Within DFT (r2SCAN), orthorhombic TaHoF8 [Cccm] (remark: 4f moments left out) is found to have a net spin moment of 0.00 Bohr magnetons per atom.

Ir2Ga2Si [P-3m1] was studied in DFT (PBEsol), where its mean atomic volume equals 15.1 A^3/atom.

rhombohedral Ta3ScLa3AgO14 [R-3m] (temperature: 300) was studied in Boltzmann equation in PET-MAD, on a structure that the potential relaxed and DFT didn't, where its mean LTC at 300 K (phonon Boltzmann equation, machine-learned force field) equals 2.74 W m⁻¹ K⁻¹, its κph at 300 K along the most thermally conductive direction, from the BTE using a machine learning potential (MLP) equals 2.80 W m⁻¹ K⁻¹, its κL along the lowest-κ direction at 300 K (MLIP, BTE) equals 2.62 W m⁻¹ K⁻¹, its highest-to-lowest directional ratio of lattice thermal conductivity κl at 300 K obtained by solving the BTE with a machine learning potential (MLP) equals 1.07, its κL,avg (300 K, isotopically pure, BTE, MLIP) equals 2.74 W m⁻¹ K⁻¹ and its mean frequency-normalised phonon linewidth at 300 K from MLIP-based Boltzmann transport equals 3.87 %.

Within DFT (r2SCAN), tetragonal Re2VTa2(110) [I4/mmm] is found to have a vacuum work function of 4.69 eV.